Formula, Space group, Method, "Optical dielectric constant (real part, 633 nm)", Imaginary part of the dielectric function at 633 nm
NbTiC2, #123, DFT-r2SCAN, 6.0, 9.2